Simulation summary

With DFT (r2SCAN), we obtain for the point defect Ta<sub>Re</sub> in Nb<sub>2</sub>WReSe<sub>8</sub> [Pmm2] (1/4 substitution) a N(E) within ~0.4 eV of E<sub>F</sub> of 0.305 states/eV per atom, a spin polarization near the Fermi level of -27.92 % and a maximum site-projected spin moment of 0.497 μB.
Calculations on the point defect Sn<sub>In</sub> (4-fold site) in CaIn<sub>5</sub>O<sub>8</sub> [F-43m] (1/20 substitution) with TM yield a N(E) within ~0.4 eV of E<sub>F</sub> of 0.077 states/eV per atom.
Calculations on the neutral point defect V<sub>P</sub> in Ni<sub>7</sub>GaP<sub>2</sub> [I4/mmm] (50-atom supercell) with hybrid DFT (HSE06) yield a N(E) within ~0.4 eV of E<sub>F</sub> of 0.315 states/eV per atom.
With DFT (PBEsol), we obtain for Fe<sub>4</sub>CoGa [P4/mmm] a N(E) within ~0.4 eV of E<sub>F</sub> of 0.988 states/eV per atom, a spin polarization near the Fermi level of -18.68 % and a maximum site-projected spin moment of 2.593 μB.
Calculations on the point defect Ni<sub>Hf</sub> in HfSi<sub>2</sub> (hafnium disilicide) [C2/c] (1/10 substitution) with DFT (PBEsol) yield a N(E) within ~0.4 eV of E<sub>F</sub> of 0.244 states/eV per atom.
Calculations on ordered Ta<sub>0.25</sub>Nb<sub>0.75</sub>B [Pm-3m] with LAK yield a N(E) within ~0.4 eV of E<sub>F</sub> of 0.189 states/eV per atom.
Calculations on As substituting for Se in TaPtSe2Te2 [P-3m1] (1 in 8) with DFT (LDA) yield a N(E) within ~0.4 eV of E<sub>F</sub> of 0.412 states/eV per atom.
Calculations on a neutral As-on-Ni antisite in Nb4NiAs [P4/mcc] (24-atom cell) with OFR2 yield a N(E) within ~0.4 eV of E<sub>F</sub> of 0.805 states/eV per atom.
Calculations on YVGe [P4/nmm] with hybrid DFT (HSE06) yield a N(E) within ~0.4 eV of E<sub>F</sub> of 0.406 states/eV per atom, a spin polarization near the Fermi level of 39.54 % and a maximum site-projected spin moment of 0.201 μB.
Calculations on the neutral point defect V<sub>Sn</sub> (site 2 of 3) in Ba<sub>2</sub>AgZn<sub>3</sub>Sn<sub>4</sub> [P-4m2] (30-atom supercell) with hybrid DFT (HSE06) yield a N(E) within ~0.4 eV of E<sub>F</sub> of 0.258 states/eV per atom.
Calculations on a neutral Se-on-Ni antisite (6-fold site) in PdNi5Se8 [I-4m2] (28-atom cell) with DFT (PBEsol) yield a N(E) within ~0.4 eV of E<sub>F</sub> of 0.605 states/eV per atom.
Calculations on La<sub>6</sub>In<sub>2</sub>GaGe [F222] with OFR2 yield a N(E) within ~0.4 eV of E<sub>F</sub> of 0.881 states/eV per atom.